Computed values

According to DFT-PBE, a neutral vacancy on the Zr sublattice (VZr) (site 1 of 2) in HfZr3O8 [Pmm2, no. 25] (periodic cell with 24 atoms) has a net magnetic moment of the simulation cell (spin only) of 4 μB and a largest local magnetic moment (spin contribution) of 0.584 μB.
At the WC level, a 2D sheet of As4SeS5 shows an electron affinity (EA) of 3.78 eV.
At the DFT-PBEsol level, a (111) film of PtNi3 (about 8 Å thick) shows a DOS within ~0.2 eV of E_F of 1.716 states/eV per atom, a spin polarization near the Fermi level of -75.42 % and a largest local magnetic moment (spin contribution) of 0.812 μB.
At the DFT-r2SCAN level, a film, in (100) orientation, of ZrGa3 (ca. 10 Å thick, outermost gallium exchanged for cadmium) shows a work function φ of 4.16 eV.
According to MS2, the (001) surface of Zn2As3I [C2/c] (3.9 Å film) has an ionization energy of 5.16 eV.
At the PBE+D3(BJ) level, a 2D sheet of GeSSe [P3m1, no. 156] (thickness of 2 layers) shows a cleavage energy E_cl of 0.36 J/m^2.
At the BLYP+SOC level, the (1 1 0) surface of tungsten (W) (4.5 Å thin film) shows a DOS within ~0.2 eV of E_F of 0.966 states/eV per atom.
According to SevenNet-0 (machine-learned potential), Co3Pd2 [C2/m, no. 12] (remark: without LO-TO splitting) has an ω_max(Γ) of 219 cm⁻¹.
At the DFT-PBEsol level, C on the N site (CN) (next to 2 Hf and 4 Ti) in HfTiN2 [Pmmm, no. 47] (+0.5% biaxial strain in the (100) plane (cubic {110}), 1 in 16 substituted) shows a substitution energy of 1.59 eV.
At the DFT-PBEsol level, CoNi2Si6(11-20) [P-3m1, no. 164] (5.7 Å thin film) shows a surface energy of 1.74 J/m^2.
At the DFT-PBE level, GeSc2Se2Te2(0 1 0) [Imm2, no. 44] (8.5 Å thin film) shows a calculated band gap of 0.56 eV.
At the DFT-PBEsol level, molybdenum diarsenide (MoAs2) [C2/m, no. 12] shows a DOS within ~0.2 eV of E_F of 0.347 states/eV per atom.
At the DFT-PBEsol level, Zr2CN [P4/mmm, no. 123] shows a cell volume per atom of 12.3 A^3/atom.
According to HSE06@PBE, a neutral Te-on-Se antisite (TeSe) (site 2 of 4) in Sb6Se4Te5 [P1, no. 1] (periodic cell with 30 atoms) (remark: doubtful: the step to a band edge, which was taken from another method's bands, may not hold here) has a calculated HOMO-LUMO energy gap ΔE_HL of 0.106 eV.
At the DFT-PBEsol level, the (010) surface of GaAl2AsSb2 [Imm2] (12.7 Å film) shows an ionization energy of 4.79 eV.
According to PW91, Na2FeCoF6 [C2/m, no. 12] has a calculated HOMO-LUMO energy gap ΔE_HL of 0.000 eV.